First-principles data

optB88-vdW run on BaSrRhGe [R3m], -2% biaxial strain in the (0001) plane (remark: doubtful) finished: mean Fermi velocity = 2.416 10⁵ m/s
WC+SOC run on hcp Ta (remark: doubtful) finished: mean Fermi velocity = 4.261 10⁵ m/s
DFT-LDA run on AgZnIn2 [R-3m] (remark: doubtful) finished: mean Fermi velocity = 9.385 10⁵ m/s
r2SCAN meta-GGA run on Nb3Al [P4/mmm] (remark: doubtful) finished: mean Fermi velocity = 3.377 10⁵ m/s